First-principles data

H/Si(111) at 1 ML on top Si sites with 7.8 H atoms per nm² swapped for Br, one impact of a neutral 25 eV Ar atom, perpendicular incidence, target point 0.1 Å from the highest Si, line 0.10 Å from Br lying 2.2 Å above the top and 0.10 Å from Si lying at the top, substrate at 0 K by r2SCAN+rVV10 on r2SCAN geometries (remark: not checked against measurements; one trajectory, not a mean) => permanent energy change of the relaxed substrate and any sputtered or scattered species at rest, referenced to the unbombarded substrate and free projectile 7.01 eV